DFT results

Crystal & Space group & System & Functional & Remark & Result \\
\hline
alpha-AlF₃ & - & substitutional Zr on the Al site (Zr_Al) & G0W0 from r²SCAN + r²SCAN relaxation energies & less sure for a partly filled d or f shell; the host's gap may be too narrow; not converged with the cell's size; not checked against measurements & transition level above valence band (+1/0) 9.18 eV; transition level above valence band (0/-1) 11.33 eV \\
β-Si3N4 & P63/m & Ce on Si's site & G0W0 from r²SCAN + r²SCAN relaxation energies & less sure for a partly filled d or f shell; the host's gap may be too narrow; not converged with the cell's size; not checked against measurements & transition level above valence band (0/-1) 3.35 eV \\